First-principles data

Sc₂GeTe₄ (C2/m), temperature: 300 by r2SCAN meta-GGA => r2SCAN-BTE phonon thermal conductivity at 300 K, maximised over all directions 1.29 W/m-K, average LTC at 300 K excluding isotope scattering, from r2SCAN Boltzmann transport calculations 0.96 W/m-K, Γ_4ph/Γ_total of heat-carrying phonons at 300 K (r2SCAN, BTE) 19.6 %, thermal-conductivity-weighted median phonon mean free path at 300 K from r2SCAN BTE calculations 10.5 nm, κL along a at 300 K (BTE, r2SCAN) 0.67 W/m-K, BTE-calculated b-direction phonon thermal conductivity κph at 300 K in r2SCAN 1.29 W/m-K
AgHg₂GaS₄ (I-42m) by r2SCAN meta-GGA => r2SCAN-BTE phonon thermal conductivity at 300 K, maximised over all directions 0.42 W/m-K
Mg₃CdTe₄ (P-4m2) by r²SCAN+rVV10 => r2SCAN-BTE phonon thermal conductivity at 300 K, maximised over all directions 6.60 W/m-K, ΔκL/κL from natural to isotopically pure composition (r2SCAN+vdW, 300 K) 2.5 %
Cu₂CdSiTeSe₃ (Cm), temperature: 300, grain: 1 by r²SCAN+rVV10 => r2SCAN-BTE phonon thermal conductivity at 300 K, maximised over all directions 3.47 W/m-K, average LTC at 300 K excluding isotope scattering, from r2SCAN Boltzmann transport calculations 3.29 W/m-K, Γ_4ph/Γ_total of heat-carrying phonons at 300 K (r2SCAN, BTE) 15.7 %, thermal-conductivity-weighted median phonon mean free path at 300 K from r2SCAN BTE calculations 135.5 nm, κL along a at 300 K (BTE, r2SCAN) 3.47 W/m-K, BTE-calculated b-direction phonon thermal conductivity κph at 300 K in r2SCAN 3.38 W/m-K
Zn2TeS (Cm) by r2SCAN meta-GGA => r2SCAN-BTE phonon thermal conductivity at 300 K, maximised over all directions 12.24 W/m-K, κL(isotopically pure)/κL(natural) − 1 (r2SCAN, 300 K) 4.8 %
CdSiAsP (Cc), temperature: 300 by r2SCAN meta-GGA => r2SCAN-BTE phonon thermal conductivity at 300 K, maximised over all directions 10.81 W/m-K, average LTC at 300 K excluding isotope scattering, from r2SCAN Boltzmann transport calculations 10.40 W/m-K, Γ_4ph/Γ_total of heat-carrying phonons at 300 K (r2SCAN, BTE) 10.1 %, thermal-conductivity-weighted median phonon mean free path at 300 K from r2SCAN BTE calculations 407.3 nm, κL along a at 300 K (BTE, r2SCAN) 10.57 W/m-K, BTE-calculated b-direction phonon thermal conductivity κph at 300 K in r2SCAN 9.62 W/m-K
CdI2-type SiS₂ by r²SCAN+rVV10 => r2SCAN-BTE phonon thermal conductivity at 300 K, maximised over all directions 35.60 W/m-K
MgZnPtO4 (P4122), temperature: 300, grain: 20 by r2SCAN meta-GGA => r2SCAN-BTE phonon thermal conductivity at 300 K, maximised over all directions 33.66 W/m-K, average LTC at 300 K excluding isotope scattering, from r2SCAN Boltzmann transport calculations 31.58 W/m-K, Γ_4ph/Γ_total of heat-carrying phonons at 300 K (r2SCAN, BTE) 3.6 %, thermal-conductivity-weighted median phonon mean free path at 300 K from r2SCAN BTE calculations 268.3 nm, κL along a at 300 K (BTE, r2SCAN) 29.82 W/m-K, BTE-calculated b-direction phonon thermal conductivity κph at 300 K in r2SCAN 29.82 W/m-K
BaZnOTe (P6₃mc) by r2SCAN meta-GGA => r2SCAN-BTE phonon thermal conductivity at 300 K, maximised over all directions 5.35 W/m-K, κL(isotopically pure)/κL(natural) − 1 (r2SCAN, 300 K) 1.3 %
KLiS (P6₃/mmc) by r2SCAN meta-GGA => r2SCAN-BTE phonon thermal conductivity at 300 K, maximised over all directions 4.41 W/m-K
zinc blende CdS (F-43m), temperature: 300 by r²SCAN+rVV10 => r2SCAN-BTE phonon thermal conductivity at 300 K, maximised over all directions 12.70 W/m-K, average LTC at 300 K excluding isotope scattering, from r2SCAN Boltzmann transport calculations 13.36 W/m-K, Γ_4ph/Γ_total of heat-carrying phonons at 300 K (r2SCAN, BTE) 35.3 %, thermal-conductivity-weighted median phonon mean free path at 300 K from r2SCAN BTE calculations 133.2 nm, κL along a at 300 K (BTE, r2SCAN) 12.70 W/m-K, BTE-calculated b-direction phonon thermal conductivity κph at 300 K in r2SCAN 12.70 W/m-K [measured: CdS (greenockite, P63mc): thermal conductivity 14 W/(m K) (in the basal plane)]
AgZn₂InTe₄ (I-42m) by r2SCAN meta-GGA => r2SCAN-BTE phonon thermal conductivity at 300 K, maximised over all directions 3.87 W/m-K
Cu₂ZnSiTe₃S (Cm) by r²SCAN+rVV10 => r2SCAN-BTE phonon thermal conductivity at 300 K, maximised over all directions 6.80 W/m-K
Na₂ZnSnO₄ (P2/m) by r2SCAN meta-GGA => r2SCAN-BTE phonon thermal conductivity at 300 K, maximised over all directions 7.69 W/m-K
GaAl₂N₃ (Cm) by r2SCAN meta-GGA => r2SCAN-BTE phonon thermal conductivity at 300 K, maximised over all directions 156.20 W/m-K
Zn₂TeSe (I-42d) by r2SCAN meta-GGA => r2SCAN-BTE phonon thermal conductivity at 300 K, maximised over all directions 11.22 W/m-K
Zn₃V₂O₈ (Cmce) by r2SCAN meta-GGA => r2SCAN-BTE phonon thermal conductivity at 300 K, maximised over all directions 3.81 W/m-K
Zr2TiO6 (P42/mnm) by r2SCAN meta-GGA => r2SCAN-BTE phonon thermal conductivity at 300 K, maximised over all directions 5.13 W/m-K
NaNb3O6 (Immm), temperature: 300 by r2SCAN meta-GGA (remark: without scattering by electrons) => r2SCAN-BTE phonon thermal conductivity at 300 K, maximised over all directions 8.80 W/m-K, average LTC at 300 K excluding isotope scattering, from r2SCAN Boltzmann transport calculations 8.04 W/m-K, κL along a at 300 K (BTE, r2SCAN) 8.80 W/m-K, BTE-calculated b-direction phonon thermal conductivity κph at 300 K in r2SCAN 8.25 W/m-K, lattice thermal conductivity along [001] at 300 K obtained by solving the BTE with r2SCAN force constants 7.04 W/m-K
Mg₄CdS₅ (I-4m2) by r2SCAN meta-GGA => r2SCAN-BTE phonon thermal conductivity at 300 K, maximised over all directions 15.07 W/m-K
titanite-type CaAlSiO₄F by r2SCAN meta-GGA => r2SCAN-BTE phonon thermal conductivity at 300 K, maximised over all directions 9.38 W/m-K
SnGe3O8 (P3221) by r2SCAN meta-GGA => r2SCAN-BTE phonon thermal conductivity at 300 K, maximised over all directions 4.16 W/m-K
Ca₄Sb₂O₉ (P-3c1) by r2SCAN meta-GGA => r2SCAN-BTE phonon thermal conductivity at 300 K, maximised over all directions 5.64 W/m-K
Rb₂Sn₂S₃ (P2₁/c), temperature: 300 by r²SCAN+rVV10 => r2SCAN-BTE phonon thermal conductivity at 300 K, maximised over all directions 0.59 W/m-K, average LTC at 300 K excluding isotope scattering, from r2SCAN Boltzmann transport calculations 0.44 W/m-K, Γ_4ph/Γ_total of heat-carrying phonons at 300 K (r2SCAN, BTE) 18.2 %, thermal-conductivity-weighted median phonon mean free path at 300 K from r2SCAN BTE calculations 3.7 nm, κL along a at 300 K (BTE, r2SCAN) 0.59 W/m-K, BTE-calculated b-direction phonon thermal conductivity κph at 300 K in r2SCAN 0.37 W/m-K